Computed values

Calculations on Ba<sub>4</sub>Ni (No. 43) with PBEsol+DMFT yield a largest local d moment surviving at long times in the paramagnet of 0.000 Bohr magnetons, a max. instantaneous d moment of 0.798 Bohr magnetons and a quasiparticle mass renormalization of 1.011.